First-principles data

amorphous Sb25Ge11Se35Te29 by r2SCAN+rVV10 (remark: a learned potential made the glass) → density 5.232 g/cm³, Young's modulus 18.7 GPa, mean coordination 2.59, mean bond length 2.657 Å, formation energy -0.103 eV/atom
amorphous As5Sb35Te25Se35 by r2SCAN+rVV10 (remark: a learned potential made the glass) → density 5.444 g/cm³, Young's modulus 20.5 GPa, mean coordination 2.55, mean bond length 2.723 Å, formation energy -0.0956 eV/atom
amorphous Ta55Hf27Al18 oxide by r2SCAN+rVV10 (remark: a learned potential made the glass) → density 7.583 g/cm³, Young's modulus 113 GPa, mean coordination of the cations 5.69, mean bond length 1.986 Å, formation energy -3.22 eV/atom
amorphous Hf55Al45 oxynitride with 50% N by r2SCAN+rVV10 (remark: a learned potential made the glass) → density 7.458 g/cm³, Young's modulus 168 GPa, mean coordination of the cations 5.08, mean bond length 2.028 Å, formation energy -2.48 eV/atom
amorphous Ag15As15Sb20Se50 by r2SCAN+rVV10 (remark: a learned potential made the glass) → density 5.583 g/cm³, Young's modulus 24.6 GPa, mean coordination 3.29, mean bond length 2.645 Å, formation energy -0.102 eV/atom
amorphous 50ZnO·22GeO2·20WO3·8SiO2 by r2SCAN+rVV10 (remark: a learned potential made the glass) → density 5.258 g/cm³, Young's modulus 62.9 GPa, mean coordination of the cations 4.41, mean bond length 1.877 Å, formation energy -1.95 eV/atom
amorphous Cu75La25 (at.%) by DFT (r2SCAN) (remark: a learned potential made the glass) → density 7.609 g/cm³, mean bond length 2.879 Å, formation energy -0.0909 eV/atom
amorphous 34.7B2O3·26.6Al2O3·38.7SiO2 by r2SCAN+rVV10 (remark: a learned potential made the glass) → density 2.358 g/cm³, Young's modulus 61.3 GPa, mean coordination of the cations 3.73, mean bond length 1.603 Å, formation energy -2.82 eV/atom
amorphous 72.9SiO2·10.5B2O3·16.6ZrO2 by r2SCAN+rVV10 (remark: a learned potential made the glass) → density 2.643 g/cm³, Young's modulus 60.3 GPa, mean coordination of the cations 4.05, mean bond length 1.670 Å, formation energy -2.98 eV/atom
amorphous Si38Se29S33 by r2SCAN+rVV10 (remark: a learned potential made the glass) → density 2.481 g/cm³, Young's modulus 16.8 GPa, mean coordination 2.76, mean bond length 2.224 Å, formation energy -0.467 eV/atom
amorphous Ge18Si15S67 by a learned potential → density 2.003 g/cm³, number density 31.12 atoms/nm³, mean coordination 2.669
amorphous Ge6As44Sb13Te37 by r2SCAN+rVV10 (remark: a learned potential made the glass) → density 5.422 g/cm³, Young's modulus 24.4 GPa, mean coordination 2.77, mean bond length 2.650 Å, formation energy 0.0794 eV/atom
a-Si₀.₆₂B₀.₂₃Al₀.₁₅O₁.₃₂N₀.₃₃ by r2SCAN+rVV10 (remark: a learned potential made the glass) → density 2.327 g/cm³, Young's modulus 82.1 GPa, mean coordination of the cations 3.73, mean bond length 1.625 Å, formation energy -2.45 eV/atom
amorphous 50Ta2O5·35Bi2O3·15Nb2O5 by r2SCAN+rVV10 (remark: a learned potential made the glass) → density 7.536 g/cm³, Young's modulus 70.0 GPa, mean coordination of the cations 5.76, mean bond length 2.102 Å, formation energy -2.55 eV/atom
amorphous Ta44Si36La20 oxide by a learned potential → density 5.410 g/cm³, number density 67.11 atoms/nm³, mean coordination of the cations 5.371
amorphous Zr50W22B28 by DFT (r2SCAN) (remark: a learned potential made the glass) → density 8.785 g/cm³, mean coordination 11.5, mean bond length 2.868 Å, formation energy -0.104 eV/atom
amorphous Si37Se63 by r2SCAN+rVV10 (remark: a learned potential made the glass) → density 3.293 g/cm³, Young's modulus 17.3 GPa, mean coordination 2.74, mean bond length 2.297 Å, formation energy -0.357 eV/atom
amorphous Y38B31Si31 oxide by r2SCAN+rVV10 (remark: a learned potential made the glass) → density 3.562 g/cm³, Young's modulus 77.6 GPa, mean coordination of the cations 4.78, mean bond length 1.957 Å, formation energy -3.21 eV/atom
amorphous Ge15Te50Se35 by r2SCAN+rVV10 (remark: a learned potential made the glass) → density 5.007 g/cm³, Young's modulus 16.3 GPa, mean coordination 2.38, mean bond length 2.574 Å, formation energy -0.0243 eV/atom
amorphous Co78Mo11B11 by DFT (r2SCAN) (remark: a learned potential made the glass) → density 8.860 g/cm³, mean coordination 12.4, mean bond length 2.488 Å, formation energy 0.124 eV/atom
amorphous Zr76Ni24 by DFT (r2SCAN) (remark: a learned potential made the glass) → density 6.922 g/cm³, mean coordination 12.4, mean bond length 3.061 Å, formation energy -0.105 eV/atom
amorphous 50Ta2O5·28La2O3·22Nb2O5 by r2SCAN+rVV10 (remark: a learned potential made the glass) → density 6.718 g/cm³, Young's modulus 85.7 GPa, mean coordination of the cations 6.31, mean bond length 2.160 Å, formation energy -3.22 eV/atom
amorphous 83SiO2·17Al2O3 by r2SCAN+rVV10 (remark: a learned potential made the glass) → density 2.374 g/cm³, Young's modulus 74.1 GPa, mean coordination of the cations 4.05, mean bond length 1.662 Å, formation energy -3.00 eV/atom
amorphous Co33Fe33Ta6B28 by DFT (r2SCAN) (remark: a learned potential made the glass) → density 8.595 g/cm³, mean coordination 11.9, mean bond length 2.419 Å, formation energy -0.0531 eV/atom
amorphous Si0.93La0.07O1.528N0.291 by a learned potential → density 2.689 g/cm³, number density 70.96 atoms/nm³, mean coordination of the cations 4.16
amorphous Ge39Si11S50 by r2SCAN+rVV10 (remark: a learned potential made the glass) → density 3.222 g/cm³, Young's modulus 31.1 GPa, mean coordination 2.97, mean bond length 2.317 Å, formation energy -0.282 eV/atom
amorphous Ca70Ti20Fe10 (at.%) by DFT (r2SCAN) (remark: a learned potential made the glass) → density 2.045 g/cm³, mean coordination 12.2, mean bond length 3.608 Å, formation energy 0.159 eV/atom
amorphous 72.6SiO2·19.1Al2O3·8.3Y2O3 by r2SCAN+rVV10 (remark: a learned potential made the glass) → density 2.811 g/cm³, Young's modulus 79.3 GPa, mean coordination of the cations 4.35, mean bond length 1.799 Å, formation energy -3.13 eV/atom
amorphous Ge37S63 by r2SCAN+rVV10 (remark: a learned potential made the glass) → density 2.968 g/cm³, Young's modulus 22.2 GPa, mean coordination 2.71, mean bond length 2.248 Å, formation energy -0.275 eV/atom
amorphous Ge25Te55Se20 by r2SCAN+rVV10 (remark: a learned potential made the glass) → density 5.066 g/cm³, Young's modulus 18.3 GPa, mean coordination 2.57, mean bond length 2.600 Å, formation energy -0.00648 eV/atom
amorphous Si76B24 oxynitride with 50% N by r2SCAN+rVV10 (remark: a learned potential made the glass) → density 2.605 g/cm³, Young's modulus 148 GPa, mean coordination of the cations 3.74, mean bond length 1.641 Å, formation energy -1.84 eV/atom
amorphous Si0.72Y0.23Al0.05O0.383N0.985 by r2SCAN+rVV10 (remark: a learned potential made the glass) → density 3.581 g/cm³, Young's modulus 162 GPa, mean coordination of the cations 4.51, mean bond length 1.939 Å, formation energy -1.81 eV/atom